Computed values

At the DFT-r2SCAN level, a Zn atom (bonded to 5 O; 2.47 Å from the defect) at interstitial H (charge -1; as a hydroxyl; nearest metals Ga at 2.5 Å, Zn at 2.5 Å, Ga at 2.9 Å, Zn at 2.9 Å and Zn at 3.2 Å) in low-density a-InGaZnO4 (ρ = 4.75 g/cm³) (remark: such values missed their lab check; a learned potential made the glass; metals trap two of the electrons, and in HSE06 such forms are almost never as stable as charge +1; includes a lasting rearrangement of the glass) shows a quadrupole coupling C_Q of ⁶⁷Zn of -17.4 MHz and a field-gradient asymmetry η of 0.87.